Simulation summary

- SiH2(NHtBu)2 adsorbed on bare monoclinic ZrO2(-111), molecularly adsorbed at 0.75 per nm²: r2SCAN+rVV10 slab deformation energy 0.56 eV, adsorbate contribution to the deformation energy 2.23 eV, interaction energy between the distorted adsorbate and distorted surface -5.12 eV, non-local van der Waals contribution to the adsorption energy -0.85 eV
- amorphous indium gallium zinc oxide with an atomic ratio of In:Ga:Zn = 1:3:6, O atom (bonded to 1 Ga and 3 Zn; 2.88 Å from the defect) at an O vacancy holding one H (charge +1; as H on metal; the missing O was bonded to 1 Ga and 3 Zn; nearest metals Zn at 1.8 Å, Zn at 1.9 Å, Zn at 2.3 Å, Ga at 2.8 Å and Zn at 3.3 Å): r2SCAN meta-GGA (remark: not checked against measurements; a learned potential made the glass; without the cell's charged background, about 0.2 eV higher per unit of positive charge; with the core hole its sign may differ) ΔEB(O 1s, initial state) with respect to the pristine-film O average 0.03 eV, initial-state chemical shift of the O 1s XPS binding energy from the same atom's defect-free value 0.04 eV